BiTe (space group P63/mmc) was studied in PET-MAD-S 1.6 (machine-learned potential), where its relative energy (rocksalt phase = 0) equals 178.4 meV atom⁻¹.